HSEsol gives BaLa in P-6m2 an elastic stiffness coefficient c33 of 33.79 GPa, an elastic stiffness coefficient c44 of 6.07 GPa, a Poisson's ratio (Hill) of 0.319, a longitudinal sound velocity v_l (polycrystalline) of 2.219 km/s, a v_t (polycrystal) of 1.144 km/s and a Debye temperature Θ_D from the average sound velocity of 106.5 K.

LDA gives NbAgCo3Ni in R3m, rhombohedral a magnetic moment per atom of 0.21 μB/atom.

PET-OMAD-S+D3(BJ) (machine-learned potential) predicts that Ga4AlAs3Sb2 in R3m (+2.4% biaxial strain in the (10-10) plane) has a strain-induced change in total energy of 10.07 meV atom⁻¹ and an average in-plane stress (tensile positive) of 2.711 GPa.

HSE06 gives ordered Sc2Se1.5S0.5Te in C2, monoclinic (same cell size and shape as Y4Se3STe2) a calculated minimum direct band gap of 2.372 eV.

PBEsol gives SrOF in C2/m an electron effective mass of 1.03 m0.

PBEsol predicts that pyrite-type SiN2 (ε_[111] = +2%, uniaxial) has a strain-induced change in total energy of 7.382 meV atom⁻¹ and an axial stress under uniaxial loading (tensile positive) of 16.06 GPa.

LDA (VWN) predicts that IrRhPt10 in I4/mmm, tetragonal (pressure: 3 GPa) has an electronic DOS in a window of about ±0.4 eV centered on the Fermi energy of 1.465 states/eV per atom.

LDA predicts that ordered Ge0.5Si4.5C in Pmm2, orthorhombic (ε_[100] = +1.6%, uniaxial) has an electronic DOS in a window of about ±0.4 eV centered on the Fermi energy of 0.064 states/eV per atom.

optB86b-vdW gives MoIr2Zn in Cmmm, orthorhombic an electronic DOS in a window of about ±0.4 eV centered on the Fermi energy of 0.540 states/eV per atom.

HSE06 predicts that BaZrCu in P4/nmm, tetragonal has a lowest zone-centre optic mode frequency (negative when imaginary) of 59.96 cm^-1.

r²SCAN predicts that MgAg2GeS4 in P-42m, tetragonal has an electron effective mass of 0.31 m0.

LDA gives RbMgBi in P4/nmm, tetragonal an elastic stiffness coefficient c13 of 14.13 GPa, an elastic stiffness coefficient c33 of 34.62 GPa, an elastic stiffness coefficient c44 of 8.80 GPa, a Poisson's ratio (Hill) of 0.260, a longitudinal sound velocity v_l (polycrystalline) of 2.783 km/s and a v_t (polycrystal) of 1.585 km/s.

M11 predicts that CuAgIn2S2Se2 in P1 has a calculated band gap of 5.65 eV.

PET-OMat-S (machine-learned potential) gives SrLaNi4 in F-43m a mean atomic volume of 16.7 A^3/atom.

HSE03 gives SrPd2Si2 in I4/mmm, tetragonal a calculated band gap of 0.00 eV.

PBEsol gives ordered Cd0.25Zn0.75S0.5Se0.5 in R3m, rhombohedral an electron effective mass of 0.11 m0.